Relaxed structures from a DFT study of these cases:
- interstitial F in WC (P-6m2)
- a neutral C vacancy in WC (P-6m2)
- F trapped at a vacancy of C in WC (P-6m2)
- a neutral W vacancy in WC (P-6m2)
- F trapped at a vacancy of W in WC (P-6m2)
- F migration by the interstitial mechanism in WC (P-6m2); on the way F takes a site of C and pushes that atom out

They can include metastable forms, forms that only their symmetry keeps from distorting, and reference structures, such as a clean host or a free molecule. Many lattices were held, and may come from another functional. Learned potentials proposed many of the starting structures, and made any amorphous part.

A supercell (64 C, 1 F and 64 W atoms), relaxed in r2SCAN:
129
Lattice="0 0 11.3592 11.6671 0 0 -5.8336 10.104 0" pbc="T T T"
W 5.862 0.001 0
W 8.723 0.001 0
F 1.458 0.841 0
W 4.389 2.534 0
W 7.292 2.529 0
W 10.195 2.533 0
W 1.459 2.746 -0.001
W 5.837 5.049 0
W 8.747 5.049 0
W -0.015 5.074 -0.001
W 2.933 5.074 -0.001
W -1.446 7.551 0
W 1.459 7.577 0
W 4.363 7.551 0
W 7.291 7.56 0
W -2.727 9.993 0
W 5.643 9.992 0
C 5.843 1.687 1.424
C 8.74 1.687 1.424
C -1.467 4.215 1.424
C 4.383 4.215 1.424
C 7.292 4.209 1.422
C 1.458 4.256 1.438
C -2.916 6.724 1.424
C 0.001 6.736 1.427
C 2.915 6.736 1.427
C 5.832 6.725 1.424
C -1.419 9.238 1.438
C 4.334 9.238 1.438
C 1.458 9.259 1.427
C -0.083 1.73 1.46
C 2.999 1.732 1.461
C -4.376 9.165 1.46
W 5.843 -0.001 2.847
W 1.459 2.527 2.831
W 4.391 2.534 2.849
W 7.292 2.526 2.842
W 10.194 2.534 2.849
W 5.835 5.05 2.842
W 8.749 5.05 2.842
W -0.004 5.058 2.847
W 2.922 5.058 2.847
W -1.454 7.569 2.847
W 1.459 7.577 2.845
W 4.371 7.569 2.847
W 7.292 7.558 2.849
W -2.915 10.102 2.831
W 2.908 10.103 2.847
W 5.832 10.101 2.831
C 0.003 1.681 4.255
C 2.914 1.682 4.255
C 5.837 1.68 4.266
C 8.746 1.68 4.266
C -1.458 4.214 4.266
C 1.458 4.207 4.258
C 4.374 4.214 4.266
C 7.292 4.209 4.264
C -2.913 6.733 4.266
C 0 6.736 4.262
C 2.915 6.736 4.262
C 5.829 6.733 4.266
C -4.376 9.264 4.255
C -1.46 9.262 4.258
C 1.458 9.26 4.262
C 4.376 9.262 4.258
W 0.002 -0.001 5.679
W 2.916 -0.001 5.679
W -1.457 2.524 5.679
W 1.459 2.523 5.679
W 4.375 2.524 5.679
W 7.292 2.524 5.679
W -2.916 5.051 5.679
W 0.001 5.05 5.679
W 2.916 5.05 5.679
W 5.834 5.051 5.679
W -4.375 7.577 5.679
W -1.458 7.578 5.679
W 1.459 7.577 5.679
W 4.376 7.578 5.679
W -0.001 10.102 5.679
W 2.918 10.102 5.679
C 0.002 1.681 7.103
C 2.914 1.682 7.103
C 5.837 1.68 7.093
C 8.746 1.68 7.093
C -1.458 4.214 7.093
C 1.458 4.207 7.1
C 4.374 4.214 7.092
C 7.292 4.209 7.095
C -2.913 6.733 7.093
C 0 6.736 7.096
C 2.915 6.736 7.096
C 5.829 6.733 7.093
C -4.376 9.264 7.103
C -1.46 9.262 7.101
C 1.458 9.26 7.096
C 4.376 9.262 7.1
W 5.843 -0.001 8.511
W 8.742 -0.001 8.512
W 1.459 2.527 8.527
W 4.391 2.534 8.509
W 7.292 2.526 8.516
W 10.194 2.534 8.509
W 5.835 5.05 8.516
W 8.749 5.05 8.516
W -0.004 5.058 8.511
W 2.922 5.059 8.511
W -1.454 7.569 8.511
W 1.459 7.577 8.513
W 4.371 7.569 8.511
W 7.292 7.558 8.509
W -2.915 10.102 8.528
W 5.832 10.102 8.528
C -0.083 1.731 9.899
C 2.999 1.732 9.898
C 5.843 1.687 9.934
C 8.74 1.687 9.934
C -1.467 4.215 9.934
C 4.383 4.215 9.934
C 7.292 4.209 9.936
C 1.458 4.256 9.92
C -2.916 6.724 9.934
C 0.001 6.736 9.932
C 2.915 6.736 9.931
C 5.832 6.725 9.934
C -4.376 9.165 9.898
C -1.419 9.238 9.921
C 4.334 9.238 9.92
C 1.458 9.259 9.932

A supercell (63 C, 1 F and 64 W atoms), relaxed in r2SCAN:
128
Lattice="0 0 11.3592 11.6671 0 0 -5.8336 10.104 0" pbc="T T T"
W 5.834 0 -0.001
W 5.834 5.051 0
W -1.46 7.576 -0.001
W 1.46 7.576 -0.001
F 0.002 1.683 1.419
C 2.898 1.7 1.418
C 5.834 1.687 1.419
C 8.769 1.701 1.419
C -1.465 4.184 1.419
C 1.464 4.184 1.418
C 4.379 4.211 1.419
C 7.287 4.211 1.419
C -2.92 6.732 1.419
C 0 6.728 1.419
C 2.92 6.733 1.419
C 5.833 6.73 1.419
C -4.399 9.268 1.419
C -1.465 9.264 1.419
C 1.464 9.265 1.419
C 4.4 9.268 1.419
W 2.908 0.004 2.839
W 5.833 0 2.838
W 8.759 0.004 2.839
W 4.381 2.528 2.839
W 7.286 2.528 2.84
W 0 5.04 2.839
W 2.923 5.054 2.839
W 5.834 5.051 2.838
W 8.744 5.054 2.84
W -1.46 7.576 2.838
W 1.46 7.576 2.838
W 4.375 7.569 2.84
W 7.292 7.569 2.84
W 1.511 2.555 2.896
W 10.155 2.555 2.897
W 5.834 10.041 2.896
C 0 1.683 4.23
C 2.927 1.694 4.261
C 5.833 1.684 4.258
C 8.739 1.694 4.262
C -1.474 4.213 4.262
C 1.473 4.212 4.261
C 4.378 4.211 4.26
C 7.288 4.211 4.26
C -2.918 6.734 4.258
C 0 6.729 4.256
C 2.917 6.734 4.258
C 5.833 6.731 4.26
C -4.38 9.246 4.261
C 4.379 9.246 4.261
C -1.464 9.264 4.256
C 1.463 9.264 4.256
W 2.916 -0.001 5.682
W 5.833 0 5.677
W 8.751 -0.001 5.682
W 1.46 2.525 5.686
W 4.379 2.526 5.681
W 7.288 2.527 5.681
W 10.207 2.526 5.687
W 0 5.05 5.682
W 2.92 5.053 5.681
W 5.834 5.051 5.679
W 8.747 5.053 5.681
W -1.459 7.576 5.677
W 1.459 7.576 5.677
W 4.375 7.572 5.681
W 7.293 7.572 5.681
W 5.834 10.101 5.687
C 0 1.683 7.098
C 2.919 1.683 7.098
C 5.833 1.681 7.098
C 8.748 1.683 7.098
C -1.46 4.211 7.099
C 1.459 4.211 7.098
C 4.376 4.21 7.098
C 7.291 4.209 7.098
C -2.915 6.736 7.098
C 0 6.733 7.098
C 2.915 6.736 7.098
C 5.833 6.734 7.098
C -4.374 9.259 7.098
C -1.461 9.262 7.098
C 1.46 9.262 7.098
C 4.374 9.259 7.098
W 2.916 -0.001 8.514
W 5.834 0 8.519
W 8.751 -0.001 8.514
W 1.46 2.526 8.51
W 4.379 2.526 8.516
W 7.288 2.526 8.516
W 10.207 2.526 8.51
W 0 5.05 8.514
W 2.921 5.054 8.516
W 5.834 5.051 8.517
W 8.747 5.053 8.516
W -1.459 7.576 8.519
W 1.459 7.577 8.519
W 4.375 7.572 8.516
W 7.293 7.572 8.516
W 5.834 10.101 8.51
C 2.928 1.694 9.935
C 5.834 1.684 9.938
C 8.74 1.694 9.935
C -1.473 4.212 9.936
C 1.473 4.213 9.935
C 4.379 4.211 9.937
C 7.289 4.211 9.937
C -2.917 6.734 9.938
C 0 6.729 9.94
C 2.917 6.734 9.938
C 5.833 6.731 9.937
C -4.38 9.246 9.935
C 4.379 9.246 9.935
C -1.463 9.264 9.94
C 1.463 9.264 9.94
C 0.001 1.683 9.966
W 1.512 2.556 11.3
W 10.156 2.554 11.301
W 5.834 10.041 11.3
W 2.908 0.004 11.358
W 8.759 0.004 11.358
W 4.382 2.528 11.357
W 7.286 2.528 11.357
W 0 5.04 11.358
W 2.923 5.054 11.357
W 8.744 5.054 11.357
W 4.375 7.57 11.357
W 7.292 7.569 11.357

A supercell (64 C, 1 F and 63 W atoms), relaxed in r2SCAN:
128
Lattice="0 0 11.3592 11.6671 0 0 -5.8336 10.104 0" pbc="T T T"
W 5.843 -0.001 -0.001
F 1.056 0.608 -0.001
W -1.438 2.543 -0.001
W 4.371 2.523 -0.001
W 7.291 2.527 -0.001
W 1.406 2.58 -0.001
W 5.833 5.05 -0.001
W -2.917 5.052 -0.001
W -0.001 5.058 -0.001
W 2.92 5.061 -0.001
W -4.349 7.584 -0.001
W -1.453 7.572 -0.001
W 1.468 7.583 -0.001
W 4.375 7.623 -0.001
W -2.895 10.032 -0.001
W 2.954 10.083 -0.001
C 2.934 1.693 1.43
C 5.833 1.682 1.419
C 8.752 1.686 1.407
C -1.469 4.218 1.419
C 1.46 4.222 1.415
C 4.373 4.209 1.418
C 7.29 4.208 1.421
C -2.912 6.723 1.42
C 0.005 6.738 1.42
C 2.93 6.738 1.413
C 5.837 6.737 1.405
C -1.448 9.257 1.415
C 1.467 9.273 1.413
C -0.05 1.861 1.521
C -4.248 9.128 1.522
C 4.306 9.222 1.465
W 1.448 2.529 2.833
W 4.375 2.526 2.839
W 7.282 2.526 2.838
W 5.829 5.044 2.839
W 8.746 5.049 2.838
W -0.001 5.062 2.841
W 2.918 5.054 2.837
W -1.45 7.571 2.841
W 1.457 7.578 2.838
W 4.373 7.581 2.837
W -2.92 10.093 2.832
W 0.002 10.103 2.838
W 2.917 10.101 2.837
W 5.821 10.097 2.77
W 10.185 2.543 2.852
W 7.294 7.546 2.851
C -0.008 1.67 4.245
C -4.392 9.263 4.245
C 4.384 9.268 4.247
C 2.909 1.68 4.272
C 5.829 1.681 4.258
C 8.741 1.684 4.279
C -1.461 4.215 4.265
C 1.455 4.212 4.261
C 4.37 4.208 4.258
C 7.285 4.207 4.258
C -2.914 6.732 4.265
C 0.004 6.738 4.258
C 2.917 6.738 4.259
C 5.827 6.73 4.278
C -1.459 9.258 4.261
C 1.459 9.262 4.259
W 0.001 0.001 5.679
W 8.754 0 5.679
W 1.453 2.519 5.679
W 4.366 2.521 5.679
W 7.287 2.522 5.679
W 10.206 2.519 5.679
W 5.828 5.05 5.679
W -0.001 5.05 5.679
W 2.913 5.053 5.679
W 8.75 5.051 5.679
W -1.46 7.578 5.679
W 1.461 7.579 5.679
W 4.377 7.583 5.679
W 7.285 7.579 5.679
W -2.925 10.102 5.679
W -0.001 10.101 5.679
C -0.007 1.67 7.113
C 2.909 1.68 7.085
C 5.829 1.681 7.1
C 8.741 1.684 7.079
C -1.46 4.215 7.092
C 1.454 4.212 7.097
C 4.37 4.208 7.1
C 7.285 4.207 7.099
C -2.914 6.732 7.092
C 0.004 6.738 7.099
C 2.917 6.737 7.099
C 5.827 6.73 7.079
C -4.392 9.263 7.112
C -1.459 9.258 7.097
C 1.459 9.262 7.099
C 4.384 9.268 7.111
W 1.448 2.529 8.525
W 4.375 2.526 8.519
W 7.282 2.526 8.519
W 10.185 2.543 8.506
W 5.829 5.044 8.518
W 8.747 5.049 8.52
W -0.001 5.062 8.517
W 2.918 5.054 8.52
W 7.294 7.547 8.506
W -1.45 7.571 8.516
W 1.457 7.578 8.519
W 4.373 7.581 8.52
W -2.919 10.093 8.526
W 0.002 10.103 8.52
W 2.918 10.101 8.521
W 5.821 10.096 8.588
C -0.05 1.862 9.837
C -4.249 9.129 9.836
C 2.936 1.694 9.928
C 5.833 1.682 9.939
C -1.468 4.219 9.938
C 1.46 4.221 9.942
C 4.373 4.209 9.939
C 7.29 4.208 9.936
C -2.912 6.723 9.938
C 0.005 6.739 9.937
C 2.93 6.738 9.945
C 4.306 9.223 9.892
C -1.449 9.257 9.943
C 1.467 9.272 9.944
C 8.752 1.686 9.951
C 5.837 6.737 9.952
